First-principles data

| Formula | Space group | Case | Functional | Remark | Result |
|---|---|---|---|---|---|
| CsLiSeO4 | F-43m | (110) surface, 8.6 Å film | GGA-PBEsol | - | surface energy 0.3 J/m² |
| GeNi5 | - | slab cut parallel to the (100) plane, ca. 11 Å thick, outermost nickel exchanged for cobalt | HSE06 | - | density of states within about 0.2 eV of the Fermi level 0.192 states/eV per atom; spin polarisation near the Fermi level 25.93 %; largest spin moment on one atom 2.164 μB |
| Ca3N3Ta | Cmcm | - | HSE06 | - | energy of formation -1.1 eV per atom |
| CuF5Hg | P-1 | cadmium replacing mercury, 1 out of 4 | HSE06 | doubtful | calculated widest gap near the Fermi level 2.142 eV |
| B4MnTa | P6/mmm | neutral vacancy on the boron sublattice, pure-element reservoirs, 48-atom supercell | PET-OMat-S (machine-learned potential) | - | defect formation energy 0.7 eV |
| Mn2NRuZn | P4/mmm | magnesium replacing zinc, 1 out of 8 | r²SCAN | - | density of states within about 0.4 eV of the Fermi level 0.531 states/eV per atom; net spin moment of the cell 0.001 μB; largest spin moment on one atom 3.197 μB |
| CuPdSn4 | Fmmm | cadmium replacing copper, 1 out of 4 | LDA | doubtful: it includes the strain energy of another functional's geometry | substitution energy -0.1 eV |
| AcNaPb2SSe3 | Imm2 | - | TASK | - | hole mass (harmonic mean over directions) 0.294 m_e |
| HfPo | Fm-3m | - | r²SCAN | - | lattice constant a 6.006 Å; density 11.88 g/cm³; mean distance to the nearest neighbour 3.003 Å; shortest distance between two atoms 3.003 Å |
| ordered Cd0.6Zn0.4S0.6Te0.4 | Cm | - | r2SCAN+D3(BJ)-ATM+SOC | doubtful: it includes the strain energy of another functional's geometry | energy of formation -0.7 eV per atom |
| Cu2InMnSe4 | I-42m | titanium replacing manganese, 1 out of 4 | LDA | - | density of states within about 0.4 eV of the Fermi level 0.326 states/eV per atom; spin polarisation near the Fermi level 59.10 %; net spin moment of the cell 12.9 μB; largest spin moment on one atom 4.262 μB |
| InTe | R-3m | 2D form, 1 monolayer | HSE06+D3 | - | mean electron mass 0.15 electron masses |
| Na3BaSr2AsSb2 | Amm2 | - | HSE06 | - | density 4.089 g/cm³; mean distance to the nearest neighbour 3.179 Å; lattice constant a 4.846 Å; lattice constant b 14.38 Å; lattice constant c 8.158 Å; mean distance from Ba to its 11 nearest neighbours 3.665 Å |
| AsGeNb | P4/nmm | (100) surface plane, film 10.7 angstroms in thickness | r2SCAN+D3(BJ) | - | density of states within about 0.2 eV of the Fermi level 0.510 states/eV per atom |
| rock-salt NTi | - | - | r²SCAN | - | density of states within about 0.4 eV of the Fermi level 0.404 states/eV per atom |
| Zr3Ir2NiZnAl2 | Cm | Ta substituting for Zr (site 1 of 2), 1 in 9 | HSE06 | - | substitution energy 0.8 eV |
| AuBa6Pt2 | P-31m | (10-10) surface plane, film 20.5 angstroms in thickness | r2SCAN+rVV10+SOC | - | work function 2.4 eV |
| Ga2InSeTe2 | Cm | - | PBEsol+D3 | - | mean electron mass 0.20 electron masses |
| InAl3B4As8 | Cm | O substituting for As (site 7 of 8), 1 in 24 | r²SCAN | - | lattice constant a 6.360 Å; lattice constant b 3.668 Å; lattice constant c 25.11 Å; mean distance from the doped site to its nearest neighbour 1.427 Å; change in volume per atom -3.168 % |
| CoCu3In6 | P3m1 | neutral copper self-interstitial, 30 atoms per supercell | r2SCAN+rVV10 | - | density of states within about 0.4 eV of the Fermi level 0.302 states/eV per atom |
| AlC2Nb | R-3m | (11-20) surface plane, film 6.2 angstroms in thickness | HSE06 | - | calculated smallest direct gap 0.837 eV |
| VCo4Ni | C2/m | - | GGA-PBEsol | doubtful | volume 11 Å³ per atom |
| Al4Nb2Y | I4/mmm | neutral antisite niobium on the aluminum sublattice, pure-element reservoirs, 28-atom supercell | OFR2 | doubtful: it includes the strain energy of another functional's geometry | defect formation energy 1.5 eV |
| Pd2SnTi2 | R-3m | (10-11) surface plane, film 3.7 angstroms in thickness | r²SCAN | - | net moment 0.4 μB per atom |